DFT results

Hf diffusion in bulk Cu | RPBE (remark: the same calculation in r2SCAN missed its lab check) | activation energy for migration of the Hf–vacancy pair on Cu sites: 0.58 eV